DFT results

Within r2SCAN+rVV10, the reaction O-Hf(MeCp)2(OMe)* + H2O + H2O → O-Hf(MeCp)2(OH)* + MeOH + H2O (co-reactant's ligand exchange; following O-H* + Hf(MeCp)2Me(OMe) → O-Hf(MeCp)2(OMe)* + CH4; the grafted Hf is bonded to one O of the surface) on α-cristobalite SiO2(101) with 4.9 single Si-OH groups per nm² (A = 1.63 nm² per surface cell) is found to have a TS bond distance H-O, shorter of the two bonds formed in the reaction of 1.12 Å, a TS bond distance H-O, longer of the two bonds formed in the reaction of 1.45 Å, a transition-state interatomic distance of the Hf–O bond made in the reaction of 2.19 Å, a transition-state interatomic distance of the O–H bond broken in the reaction, smaller of two values of 1.04 Å, a transition-state interatomic distance of the O–H bond broken in the reaction, larger of two values of 1.31 Å and a TS bond length of the Hf–O bond that is cleaved of 2.28 Å.